Calculated properties

low-density non-crystalline InGaZnO4 (mass density 5.24 g/cm³), O atom (bonded to 1 In, 1 Ga and 1 Zn; 2.60 Å from the defect) at interstitial H (charge -1; as H on metal; nearest metals Zn at 1.8 Å, In at 1.9 Å, Zn at 2.7 Å, Ga at 2.7 Å and In at 2.8 Å)
functional: r2SCAN meta-GGA
remark: not checked against measurements; a learned potential made the glass; usually not the lowest form at this charge; includes a lasting rearrangement of the glass; without the cell's charged background, about 0.2 eV higher per unit of positive charge; with the core hole its sign may differ
O 1s binding energy shift in the initial-state approximation, relative to the O mean in the pristine film: 0.06 eV
change in the atom's initial-state O 1s binding energy on introducing the defect: 0.02 eV